Calculated properties

According to r2SCAN on PBEsol geometries, random substitution of tantalum by magnesium in Ta (elemental tantalum) (Im-3m, #229) (12.0 per 100 lattice sites) has an approximate relative contribution of tantalum to the PDOS at E_F of 100 % and an approximate relative contribution of magnesium to the PDOS at E_F of 0.0 %.
At the DD-PBE0 on HSE06 geometries level, the complex formed by a Mg-for-Al substitution and a Ca-for-Al substitution in wurtzite aluminium nitride (P63mc, #186) (charge -1, spin 1/2, about Cs symmetry, nucleus: Al with 4 N at 1.87 to 1.90 Å, 4.5 Å from the atom with the most spin, mean of 2 alike) shows a ²⁷Al quadrupolar coupling constant of 2.36 MHz and a spin density integrated over the atom's Voronoi cell of 0.004 electrons.
At the DD-r2SCAN level, Sn on Hf's site in HfSiO4 (I41/amd) (net spin 1 μB at charge +1 and 0 μB at charge 0) (remark: from an extrapolated curve; such barriers missed their lab check, and real ones can be far lower) shows a classical barrier to hole trapping by the defect in charge state 0, from configuration-coordinate curves of 0.10 eV and an E_b (Marcus), hole capture, q = 0 of 0.11 eV.
According to HISS, a Si vacancy near the interface between SiO2 and relaxed Si0.25Ge0.75(001) (2.4 Å into the Si0.25Ge0.75 from interface 1, at a site bonded to 2 Ge + 2 Si, Fermi level at the VBM of Si0.25Ge0.75, against Si) (remark: one site in one model; the defect moves or rebonds away from this site; its rebonding leaves an atom further out short of a bond; not converged with the cell's size; not checked against measurements) has an E^f (q = -3) of 5.90 eV and an E^f (q = -4) of 7.13 eV.
At the r2SCAN+rVV10 on rescaled rev-vdW-DF2 geometries level, a single Sc-for-Co substitution 0.2 Å under the mixed Al–Co termination of CoAl(110) (Sc relaxes off the site) (remark: the same calculation in rev-vdW-DF2 missed its lab check on pure metals; the slab may have a lower magnetic state) shows a substitution energy ΔE_sub (Sc source: solid Sc, Co sink: bulk ferromagnetic Co) of -0.39 eV and a segregation energy E_seg with respect to the same type of site at a depth of 4.1 Å (negative if this site is favoured) of -2.82 eV.
According to DFT (r2SCAN), a Rh-for-Al substitution in CuAu-ordered Ga0.5Al0.5As (P-4m2, #115) (an ordered alloy) (remark: this charge state isn't settled) has a shortest Rh–As bond length, q = 0 of 2.40 angstrom and a displacement of Rh from the lattice site in charge state 0 of 0.01 angstrom.
According to r2SCAN+rVV10, hexagonal wurtzite Al0.75Sc0.25N with 2.08% anion-site P doping (stress-free, one quasi-random Al36Sc12PN47 cell, uniform polarization reversal through the layered hexagonal structure) (remark: not checked against measurements) has a barrier height for polarization switching of 153.5 meV per formula unit, an energy of the switched state relative to the initial state, with the dopant sites unchanged of 14.2 meV per formula unit and a spontaneous polarisation along c, taken as half the switched charge of 113.3 μC cm⁻².
At the HSEsol level, the complex formed by Li at an interstitial site and a Mg-for-Si substitution in α-quartz silicon(IV) oxide (in its lowest form at each charge) (remark: the spin is unsure; the supercell may bias an open shell's anisotropy; not checked against measurements) shows a formation energy shift per percent of tensile biaxial (001) strain, q = +1, at E_F = E_V of -82 meV/%, a lowest slope of formation energy vs. tensile strain among defect orientations, uniaxial stress along [100], charge +1, Fermi level at the valence band maximum of -58 meV/% and a maximum strain derivative of the defect formation energy over orientations, uniaxial tension along [100], charge state +1, Fermi level at the VBM of 6 meV/%.
At the RPBE ΔSCF on r2SCAN+rVV10 geometries level, a surface Ti atom (bonded to 5 N, and to Br of the adsorbate; level with the adsorbate-free surface's top heavy atom; one of 4 alike) beside intact adsorbed TiBr4 on clean (100)-oriented TiN surface (coverage 0.86 per nm²) (remark: its lab check passed, but had no case like this) shows a Ti 2p3/2 BE shift from the substrate signal of 0.10 eV.
According to hybrid DFT (HSE06), interstitial C near the interface of amorphous HfO2 on amorphous InGaZn4O7 (4.5 Å into the amorphous InGaZn4O7 from interface 2, bonded to 3 O at charge +4, bonded to 1 Ga + 2 O at charge +2) (remark: one site in one model; a metastable level; the glass itself may hold the carrier; includes a wider rearrangement of the stack; the defect moves or rebonds away from this site; not converged with the cell's size; this method missed its lab check) has an E(+3/+2) − E_V, with E_V of amorphous InGaZn4O7 of 1.94 eV, a conduction band minimum of amorphous InGaZn4O7 minus the (+3/+2) charge transition level of 0.53 eV, an E(+3/+2) − E_V, with E_V of amorphous HfO2 of 1.97 eV and a conduction band minimum of amorphous HfO2 minus the (+3/+2) charge transition level of 3.58 eV.
At the RPBE on rescaled r2SCAN geometries level, the H-S pair (interstitial H and S on Ru's site) in Ru (P63/mmc) (96-site supercell, 3.71 Å apart, sharing no host neighbours, H beside 6 Ru) (remark: not checked against measurements) shows a binding energy (positive for attraction) of 0.045 eV.
At the DFT (PBEsol) level, the band of the bend of SH bonded to three Zn (the higher in wavenumber of 2 such; one mode per cell) at the reacting site after the step S-H* + HfCl4 → S-HfCl3* + HCl on one-third dissociated H2S monolayer on zinc-blende ZnS(110) (one molecule per surface Zn, fragments SH and H) (1.2 nm² cell) (remark: not checked against measurements; the product may have lower forms) shows an IR intensity per cell with the field normal to the surface of 0.9 km/mol.